DFT results

When BaRh12P6 (space group No. 166) is calculated with r²SCAN, the D(E_F) is 0.54 per eV per atom.

When ScAlSi2 (space group I-4m2) is calculated with r²SCAN, the D(E_F) is 0.36 per eV per atom.